crystal  functional  heat of formation [eV/atom]  expt.
trigonal magnesium bismuthide  BEEF-vdW  -0.17  formation enthalpy -126.8 kJ/mol